DFT results

[r²SCAN] Al solute at the Σ9(114)[1-10] STGB in bcc W, W substitutional site, 2.0 Å off the boundary plane, 1 solute/0.85 nm² (remark: this method missed its lab check): ΔE_seg (bulk W substitutional reference, negative = exothermic segregation) = -0.14 eV